Computed values

Within r2SCAN+SOC, Cd3Be2STe4 (Imm2, #44) (at 4 GPa) is found to have a calculated band gap of 1.51 eV.